Formula  Space group  Theory  Remark  Enthalpy of formation [eV per atom]  observed
TaZr2CN2  Imm2  r2SCAN+rVV10  -  -1.51  -
AgAsS  Pnma, #62  TM  doubtful: it includes the strain energy of another functional's geometry  0.00  -
Cs2Sn2Br3Cl2I  Amm2, #38  SevenNet-l3i5 (machine-learned potential)  doubtful  -1.34  -
Au3Ag2In  P-6m2, #187  DFT (r2SCAN)  doubtful: it includes the strain energy of another functional's geometry  0.02  -
Ta2Ti2GeSi  P4mm  DFT (PBEsol)  -  -0.56  -
Sr2HfAlO6  Fm-3m, #225  hybrid DFT (HSE06)  -  -2.97  -
kusachiite (bismuth cuprate)  -  DFT-LDA  not the ground state; doubtful: it includes the strain energy of another functional's geometry  -1.33  -
PtFe2  Fm-3m, #225  DFT-LDA  -  0.56  -
RbZnCdBO3Cl2  R3  DFT (PBEsol)  -  -1.78  -
AgAlSTe  I2_12_12_1, #24  DFT-LDA  doubtful: it includes the strain energy of another functional's geometry  -0.54  -
strontium diiodide (SrI2)  P-62m, #189  DFT (r2SCAN)  -  -2.06  SrI2 (Pbca): formation enthalpy = -135.5 kcal/mol (298 K)
TaNbZn  P4/nmm  DFT (r2SCAN)  -  0.13  -
V5S4  I4/m, #87  vdW-DF3-opt1  -  -1.10  -
GePb3C3Sn  R3m, #160  DFT-LDA  -  1.16  -
Na3Li3TePo2  Imm2, #44  PET-MAD-S 1.6 (machine-learned potential)  -  -1.02  -
zinc orthosilicate (Zn2SiO4)  Cmmm, #65  SevenNet-0 (machine-learned potential)  -  -1.83  Zn2SiO4 (willemite, R-3): formation enthalpy = -379.8 kcal/mol (298 K)